crystal; system; theory; remark; ΔEB(B 1s) relative to B bound to 3 Cl in BCl₃(g) [eV]; B 1s CLS in the initial-state approximation, relative to B bonded to 3 Cl in an isolated BCl₃ molecule [eV]; B 1s final-state shift (screening part only) vs. B bonded to 3 Cl in BCl₃(g) [eV]
AlN (101̄0) face with all top aluminum sites singly occupied by NH₂ and all top nitrogen sites singly occupied by hydrogen; B atom (bonded to 3 Cl, and to N of the surface) of intact adsorbed BCl3, 1.08 nm⁻² coverage; r2SCAN ΔSCF on r2SCAN+rVV10 geometries; not checked against measurements; -3.24; -1.85; -1.39